r²SCAN predicts that delta-Y2S3 (P21/m, monoclinic) has a hole effective mass in the heaviest direction of 2.53 m₀, a vertical energy spacing from the valence band edge to the next band below of 0.22 eV, a smallest direct gap between the first and second conduction bands near the band edge of 0.09 eV, a minimum splitting between the top two valence bands near the VBM of 0.14 eV, an absolute CBM offset between spin channels of 0.00 eV and an energy separation between the VBM and the opposite-spin valence band edge of 0.00 eV. r²SCAN gives orthorhombic LuInGa2O6 (Pna21, orthorhombic) a hole effective mass in the heaviest direction of 43.39 m₀, a vertical energy spacing from the valence band edge to the next band below of 0.00 eV, a minimum energy separation to the next conduction band for states near the CBM of 1.76 eV, a minimum splitting between the top two valence bands near the VBM of 0.00 eV, an absolute CBM offset between spin channels of 0.00 eV and an energy separation between the VBM and the opposite-spin valence band edge of 0.00 eV. r²SCAN gives SmCrSe3 (Pnma) a hole effective mass in the heaviest direction of 2.42 m₀, a vertical energy spacing from the valence band edge to the next band below of 0.25 eV, a minimum energy separation to the next conduction band for states near the CBM of 0.35 eV, a minimum splitting between the top two valence bands near the VBM of 0.00 eV, an absolute CBM offset between spin channels of 0.00 eV and an energy separation between the VBM and the opposite-spin valence band edge of 0.00 eV. r²SCAN predicts that tetragonal GeO2 (I-42d, tetragonal) has a hole effective mass in the heaviest direction of 5.872 m₀ and a vertical energy spacing from the valence band edge to the next band below of 0.18 eV. r²SCAN+rVV10 predicts that orthorhombic Na4CuAuAs2 (Pmma, orthorhombic) has a hole effective mass in the heaviest direction of 33.24 m₀, a vertical energy spacing from the valence band edge to the next band below of 0.69 eV, a minimum energy separation to the next conduction band for states near the CBM of 0.21 eV, a minimum splitting between the top two valence bands near the VBM of 0.61 eV, a heavier-carrier mean m* of 0.18 m₀ and a contrast between electron and hole directions of 1.3. r²SCAN+rVV10 gives monoclinic BiSbI2 (C2/m, monoclinic) a hole effective mass in the heaviest direction of 0.95 m₀, a vertical energy spacing from the valence band edge to the next band below of 0.66 eV, a minimum energy separation to the next conduction band for states near the CBM of 0.23 eV and a minimum splitting between the top two valence bands near the VBM of 0.53 eV. r²SCAN predicts that Cs2RhH5 (P4/mmm) (remark: or more) has a hole effective mass in the heaviest direction of 50 m₀. r²SCAN+rVV10 gives orthorhombic NaCaYSe3 (Imm2, orthorhombic) a hole effective mass in the heaviest direction of 1.26 m₀, a vertical energy spacing from the valence band edge to the next band below of 0.08 eV, a minimum energy separation to the next conduction band for states near the CBM of 1.30 eV and a minimum splitting between the top two valence bands near the VBM of 0.00 eV. r²SCAN+rVV10 gives cubic Li3AgBr4 (Pm-3m, cubic) a hole effective mass in the heaviest direction of 0.58 m₀, a vertical energy spacing from the valence band edge to the next band below of 0.00 eV, a minimum energy separation to the next conduction band for states near the CBM of 2.06 eV, a minimum splitting between the top two valence bands near the VBM of 0.00 eV, a largest effective mass of either carrier type along any direction of 0.58 m₀ and a heavier of the conduction- and valence-band DOS masses of 3.28 m₀. r²SCAN+rVV10 predicts that cotunnite-type PbBr2 (Pnma) has a hole effective mass in the heaviest direction of 1.26 m₀, a vertical energy spacing from the valence band edge to the next band below of 0.00 eV, a minimum energy separation to the next conduction band for states near the CBM of 0.28 eV, a minimum splitting between the top two valence bands near the VBM of 0.00 eV, a heavier-carrier mean m* of 1.01 m₀ and a ⟨m*⟩(heavier carrier)/⟨m*⟩(lighter carrier) of 1.54. r²SCAN+rVV10 gives orthorhombic Cs2Hg3Se4 (Ibam, orthorhombic) a hole effective mass in the heaviest direction of 5.73 m₀, a vertical energy spacing from the valence band edge to the next band below of 0.06 eV, a minimum energy separation to the next conduction band for states near the CBM of 0.64 eV, a minimum splitting between the top two valence bands near the VBM of 0.00 eV, an absolute CBM offset between spin channels of 0.00 eV and an energy separation between the VBM and the opposite-spin valence band edge of 0.00 eV. r²SCAN+rVV10 predicts that monoclinic InSb2S4I (C2/m, monoclinic) has a hole effective mass in the heaviest direction of 3.16 m₀, a vertical energy spacing from the valence band edge to the next band below of 0.07 eV, a minimum energy separation to the next conduction band for states near the CBM of 0.27 eV, a minimum splitting between the top two valence bands near the VBM of 0.00 eV, a lightest in-plane electron effective mass of 0.17 m₀ and an intralayer anisotropy factor of m_e* (largest/smallest) of 7.6. r²SCAN+rVV10 gives YH2Br (R-3m) (remark: or more) a hole effective mass in the heaviest direction of 50 m₀. r²SCAN+rVV10 predicts that orthorhombic CuMg2I5 (Cmcm, orthorhombic) (remark: or more) has a hole effective mass in the heaviest direction of 50 m₀. r²SCAN+rVV10 gives cubic Ca3SbI3 (Pm-3m, cubic) a hole effective mass in the heaviest direction of 0.48 m₀, a vertical energy spacing from the valence band edge to the next band below of 0.00 eV, a minimum energy separation to the next conduction band for states near the CBM of 0.00 eV, a minimum splitting between the top two valence bands near the VBM of 0.00 eV, a largest effective mass of either carrier type along any direction of 0.48 m₀ and a heavier of the conduction- and valence-band DOS masses of 1.09 m₀. r²SCAN+rVV10 predicts that tetradymite-type Sb2Te2Se (R-3m) has a hole effective mass in the heaviest direction of 0.141 m₀, a vertical energy spacing from the valence band edge to the next band below of 1.45 eV and an average in-plane m_h* of 0.14 m₀. r²SCAN+rVV10 predicts that orthorhombic Ba2Pb (Pnma, orthorhombic) has a hole effective mass in the heaviest direction of 1.10 m₀, a vertical energy spacing from the valence band edge to the next band below of 0.14 eV, a minimum energy separation to the next conduction band for states near the CBM of 0.34 eV, a minimum splitting between the top two valence bands near the VBM of 0.00 eV, a heavier-carrier mean m* of 0.46 m₀ and a contrast between electron and hole directions of 1.7. r²SCAN+rVV10 gives trigonal LiMnAuTe2 (P3m1, trigonal) a hole effective mass in the heaviest direction of 3.42 m₀, a vertical energy spacing from the valence band edge to the next band below of 0.06 eV, a minimum energy separation to the next conduction band for states near the CBM of 0.10 eV and a minimum splitting between the top two valence bands near the VBM of 0.02 eV. r²SCAN+rVV10 predicts that BaSnS2 (P21/c) has a hole effective mass in the heaviest direction of 0.72 m₀, a vertical energy spacing from the valence band edge to the next band below of 0.20 eV, a minimum energy separation to the next conduction band for states near the CBM of 0.21 eV, a minimum splitting between the top two valence bands near the VBM of 0.05 eV and a largest effective mass of either carrier type along any direction of 1.79 m₀. r²SCAN+rVV10 gives hexagonal CaIn2P2 (P63/mmc, hexagonal) a hole effective mass in the heaviest direction of 0.80 m₀, a vertical energy spacing from the valence band edge to the next band below of 1.00 eV, a minimum energy separation to the next conduction band for states near the CBM of 0.11 eV, a minimum splitting between the top two valence bands near the VBM of 0.90 eV, a heavier-carrier mean m* of 0.30 m₀ and a contrast between electron and hole directions of 6.0. r²SCAN+rVV10 gives monoclinic Hg2MoO4 (P2/c, monoclinic) a hole effective mass in the heaviest direction of 3.68 m₀, a vertical energy spacing from the valence band edge to the next band below of 0.20 eV, a minimum energy separation to the next conduction band for states near the CBM of 0.85 eV and a minimum splitting between the top two valence bands near the VBM of 0.05 eV. r²SCAN+rVV10 predicts that Li2HfI6 (R-3) has a hole effective mass in the heaviest direction of 2.27 m₀, a vertical energy spacing from the valence band edge to the next band below of 0.06 eV, a minimum energy separation to the next conduction band for states near the CBM of 0.08 eV, a minimum splitting between the top two valence bands near the VBM of 0.00 eV, an absolute CBM offset between spin channels of 0.00 eV and an energy separation between the VBM and the opposite-spin valence band edge of 0.00 eV. r²SCAN+rVV10 predicts that tetragonal MnAl2Te4 (I-4, tetragonal) has a hole effective mass in the heaviest direction of 1.70 m₀, a vertical energy spacing from the valence band edge to the next band below of 0.27 eV, a minimum energy separation to the next conduction band for states near the CBM of 0.01 eV and a minimum splitting between the top two valence bands near the VBM of 0.04 eV. r²SCAN predicts that monoclinic ordered Ba2Hg0.5Cd0.5As2 (Cm, monoclinic) has a hole effective mass in the heaviest direction of 1.22 m₀, a hole DOS mass of 0.52 m₀, a vertical energy spacing from the valence band edge to the next band below of 0.15 eV, a minimum splitting between the top two valence bands near the VBM of 0.09 eV, a contrast between electron and hole directions of 6.1 and a heavier-carrier mean m* of 0.45 m₀.